Simulation summary

ωB97M-V//ωB97X-D3(BJ) gives the gas-phase dissociative ionization e⁻ + Hf(iPr)Cl3 → HfCl3⁺ + iPr + 2 e⁻ (remark: not checked against measurements) a thermochemical threshold energy at 0 K of 10.82 eV.

B2GP-PLYP-D3(BJ)//ωB97X-D3(BJ) predicts that the gas-phase ion-pair formation e⁻ + SiCl(NHMe) → SiCl⁻ + NHMe⁺ (rearranged) + e⁻ (remark: not checked against measurements) has a thermochemical threshold energy at 0 K of 9.07 eV.